formula  theory  remark  log10 of the forward rate constant in s⁻¹ at 200 °C  log10 of the forward rate constant in s⁻¹ at 300 °C  log10 of the forward rate constant in s⁻¹ at 400 °C  log10(k_rev/s⁻¹) at 300 °C, per site at unit coverages  log10 γ at 300 °C, γ = reaction probability per gas-surface collision
adsorbed P(CH3)3 splitting into adsorbed P(CH3)2 and CH3 on the η2-CuAl(001) slab (Al/Cu-terminated, axes b < c < a)  harmonic transition-state theory on rev-vdW-DF2  this method missed its lab check on barriers  -4.1  -1.0  1.2  -7.0  -6.0